Computed values

compound & symmetry & lab value & method & result \\
\hline
CsPaTe3 & I4/mcm & - & r²SCAN+rVV10 & ΔE$_{f}$ -1.14 eV per atom \\
NbTi$_{3}$Sb$_{4}$ & P$\bar{3}$m1 & - & r2SCAN & net magnetization 0.00 μB per atom \\
Ba2PI & R-3m & density 4.48 g/cm³ (anti-α-NaFeO2 type) & r²SCAN+rVV10 & theoretical density 4.50 g/cm3; E$_{compound}$ − E$_{competing}$ phases -84 meV/atom; E$_{coh}$ 4.07 eV per atom \\
Cd$_{2}$Cu$_{5}$O$_{8}$ & Immm & - & r2SCAN & theoretical density 5.51 g/cm3; E$_{compound}$ − E$_{competing}$ phases 108 meV/atom; E$_{coh}$ 3.72 eV per atom; DOS at the Fermi level 0.24 per eV per atom \\
CdEuSi & P6$_{3}$/mmc & - & r2SCAN & theoretical density 6.60 g/cm3; E$_{coh}$ 3.10 eV per atom; DOS at the Fermi level 0.31 per eV per atom \\
Bi$_{2}$AuRb$_{5}$ & R$\bar{3}$m & - & r²SCAN+rVV10 & net magnetization 0.00 μB per atom \\
NaGdO2 & R-3m & - & r2SCAN & maximum on-site magnetic moment 6.86 μB; μ$_{0M}$ 0.00 T; energy change from FM to the most stable non-FM ordering -4.9 meV per magnetic atom \\
CrBeCs$_{2}$Cl$_{6}$ & P$\bar{1}$ & - & r²SCAN+rVV10 & computed smallest valence-to-conduction band separation at the same k-point 1.11 eV \\
Mo$_{2}$FeO$_{7}$ & C2/c & - & r²SCAN+U & theoretical density 3.12 g/cm3; E$_{compound}$ − E$_{competing}$ phases 31 meV/atom \\
MnNiK$_{2}$Cl$_{6}$ & P4/m & - & r²SCAN+U fit to orders & magnon band width W$_{mag}$ (fit to spin configurations) 90 meV; Curie-Weiss temperature from energy mapping -213 K; magnon velocity from energy mapping 11.4 km/s; Néel temperature in the mean-field approximation from a fit to the energies of magnetic configurations 289 K \\
Co2Ga & P63/mmc & - & PBE & theoretical density 8.77 g/cm3; E$_{compound}$ − E$_{competing}$ phases 136 meV/atom; E$_{coh}$ 4.26 eV per atom; DOS at the Fermi level 2.03 per eV per atom \\
TaSbO4 & Cmcm & - & PBE & net magnetization 0.00 μB per atom \\
CaTlI$_{3}$ & R3c & - & PBE & theoretical density 4.62 g/cm3; E$_{compound}$ − E$_{competing}$ phases 30 meV/atom; E$_{coh}$ 2.80 eV per atom \\
BiBO$_{3}$ & R$\bar{3}$c & - & HSE06+D3 & computed smallest valence-to-conduction band separation at the same k-point 4.50 eV; computed E$_{g}$ (with SOC) 3.02 eV; theoretical density 6.95 g/cm3; E$_{compound}$ − E$_{competing}$ phases 33 meV/atom \\
Hf$_{2}$BaRaO$_{6}$ & Fm$\bar{3}$m & - & r2SCAN & high-frequency dielectric constant ε$_{∞}$ (r2SCAN) 4.37 \\
VPuO$_{4}$ & I4$_{1}$/amd & - & r²SCAN+U & maximum on-site magnetic moment 4.34 μB; μ$_{0M}$ 0.00 T; energy change from FM to the most stable non-FM ordering -6 meV per magnetic atom \\